Calculated properties

Crystal	Space group	Method	Result
GaTi2Si	#11	r²SCAN	free-carrier plasma energy without interband screening 3.35 eV; smallest principal Drude plasma energy ħω_p 2.58 eV; energy of the lowest-lying plasmon 17.51 eV; solar-weighted absorptance of an optically thick sample 47 %; visible light transmittance of a 10 nm film 24 %; width of the hyperbolic region 0.00 eV
Au6HfMg5	#71	r²SCAN	free-carrier plasma energy without interband screening 5.55 eV; smallest principal Drude plasma energy ħω_p 4.69 eV; energy of the lowest-lying plasmon 12.39 eV; −Re(ε)/Im(ε) at a wavelength of 633 nm 1.3; solar-weighted absorptance of an optically thick sample 23 %; visible light transmittance of a 10 nm film 26 %